Simulation summary

## α-cristobalite SiO2(101) surface with 4.9 single silanol groups per nm², band of the Si-O stretch of OH bonded to Si (mixed with the bend of OH bonded to Si; motion of the slab's own bonds; 10 modes per cell) at the reacting site before the step O-H* + RuCpEt(CO)2 → O-Ru(C5H5)(CO)2* + C2H6, 1.6 nm² cell
rev-vdW-DF2 results
remark: not checked against measurements
infrared intensity (per cell, field normal to the surface): 710 km/mol